First-principles data

compound	system	functional	remark	spacing between cation layers 1 and 2 (counted from the polarization's positive face) [Å]
a free-standing (101) film of 6 cation layers cut from polar orthorhombic (Pca21) ZrO2	polar axis c, 1×2 cell, with 1 × (O²⁻ added on the positive face and O²⁻ taken off on the negative face) per 74 Å² cell	r2SCAN+rVV10	not checked against measurements	1.612